First-principles data

An O atom (bonded to 1 In and 2 Ga; to 2 In and 2 Ga without the defect; 2.60 Å from the defect) at an O vacancy (charge +2; the missing O was bonded to 1 In, 2 Ga and 1 Zn; nearest metals Zn at 2.2 Å, Ga at 2.3 Å, Ga at 2.4 Å, In at 2.5 Å and Zn at 3.4 Å) in non-crystalline In–Ga–Zn oxide with [In]:[Ga]:[Zn] = 3:1:2 was studied in HSE06 on r²SCAN geometries (remark: such values missed their lab check; a learned potential made the glass), where its quadrupole coupling C_Q of ¹⁷O equals 5.60 MHz.
the CH3CH(CH2)CH3 ligand dissociation Al(CH3CH(CH2)CH3)3* → Al(CH3CH(CH2)CH3)2* + CH3CH(CH2)CH3* on the Al/Ni-terminated (110) surface of NiAl at a PF3 precoverage of 1.8 nm⁻² (slab cell with a surface area of 1.64 nm²) was studied in RPBE//rev-vdW-DF2 (remark: an adsorbed state may be short-lived; the saddle has no imaginary mode on a rigid slab; the reactant is unbound in this method, so this means little), where its activation barrier from the adsorbed reactant equals 0.50 eV.
The O vacancy in rutile GeO2 [P4_2/mnm, #136] (neutral, defect concentration 1 × 10²⁰ cm⁻³) was studied in HSE06 (partly with r²SCAN force constants) + T-matrix and Boltzmann transport (remark: the same calculation in r2SCAN missed its lab check; a lower structure may have been missed; this charge state may not be the stable one), where its mean phonon-defect scattering rate (1.5 THz) equals 1.3 ns⁻¹, its mean phonon-defect scattering rate (2 THz) equals 5.7 ns⁻¹, its mean phonon-defect scattering rate (3 THz) equals 150 ns⁻¹, its mean phonon-defect scattering rate (4 THz) equals 88 ns⁻¹, its mean phonon-defect scattering rate (6 THz) equals 62 ns⁻¹ and its mean phonon-defect scattering rate (8 THz) equals 58 ns⁻¹.
Within r²SCAN+rVV10//rev-vdW-DF2, the reaction SiHCH3* → CH3* + SiH* on Co/Si-terminated CoSi2(110) (remark: the same calculation in rev-vdW-DF2 missed its lab check) is found to have an activation barrier from the adsorbed reactant of 1.03 eV.
Within r2SCAN, Be [P6_3/mmc, #194] (under uniaxial tension along [10-10], all other stress components relaxed) (remark: this method missed its lab check) is found to have an ideal tensile strength (first peak of the true stress) of 32.7 GPa and a ratio of the ideal strength to the Young's modulus of 0.101.
Cu on Si's site with added H near the interface of SiO2 on Si(001) (3.6 Å into the Si from interface 1) was studied in HSE06 (remark: one site in one model; this method missed its lab check), where its isotropic Cu-63 hyperfine coupling of the atom with the most spin (charge state -1) equals -46.4 MHz.
Sulfur on the oxygen site (S(O)) in β-Ga2O3 [C2/m, #12] (charge +3, spin 1/2, on the O site with 3 Ga at a mean 1.91 Å, about C1 symmetry, nucleus: Ga with 5 O at 1.88 to 2.03 Å, 2.92 Å from the atom with the most spin) was studied in PBEsol on HSE06 geometries (remark: this charge is never the stable one), where its quadrupole coupling eQVzz/h of ⁶⁹Ga equals 20.3 MHz and its net spin on the atom (in its Voronoi cell) equals 0.005 electrons.
diffusion of the pair of substitutional S and a vacancy on Al sites along the coincidence interface of Al3Sc(111) with O-terminated α-quartz SiO2(0001) (near-coincidence 3:4 cell, rotated through 30°, SiO2 layer under 1.7% and 1.7% in-plane strain) was studied in PBEsol (remark: the same calculation in r2SCAN missed its lab check; an idealized interface; a lower structure may exist), where its segregation energy from the same defect in bulk Al3Sc (negative if bound) equals -3.81 eV.
GaSb [F-43m] (in tension along [100], other stresses relaxed) was studied in r2SCAN (remark: this method missed its lab check), where its ideal tensile strength (first peak of the true stress) equals 13.6 GPa and its ratio of the ideal strength to the Young's modulus equals 0.214.
Rh(100): cyclo[C(CHO)CHCHCHCH]* → cyclo[C(CO)CHCHCHCH]* + H* was studied in harmonic transition-state theory on r²SCAN+rVV10//rev-vdW-DF2 (remark: the same calculation in rev-vdW-DF2 missed its lab check on barriers), where its log10 of the forward rate constant in s⁻¹ (200 °C) equals 6.7, its log10 of the forward rate constant in s⁻¹ (300 °C) equals 7.8, its log10 of the forward rate constant in s⁻¹ (400 °C) equals 8.6 and its log10 of the backward rate constant in s⁻¹ (300 °C, per site at unit coverages) equals 6.8.
Vanadium on the silicon site paired with scandium on the silicon site in 4H-SiC [P6_3mc, #186] (4H polytype, charge +1, spin 1/2, on the quasi-cubic site of Si and the quasi-cubic site of Si, about C1 symmetry, nucleus: C with 4 Si at 1.90 to 1.95 Å and 1 Sc at 2.94 Å, 3.17 Å from the atom with the most spin) was studied in HSE06, where its principal ¹³C hyperfine value (smallest in size) equals 2.67 MHz, its principal ¹³C hyperfine value (middle in size) equals 3.09 MHz, its principal ¹³C hyperfine value (largest in size) equals 12.6 MHz and its core-polarization part of the isotropic ¹³C hyperfine coupling equals -3.42 MHz.
Magnesium on the gallium site (Mg(Ga)) in luzonite Ga0.75Al0.25As [P-43m, #215] (ordered phase of the alloy) was studied in r²SCAN with HSE06 band edges + a hydrogenic model with r²SCAN's band mass (remark: this method missed its lab check), where its transition level above valence band (0/-1) equals 0.04 eV and its transition level below conduction band (0/-1) equals 1.63 eV.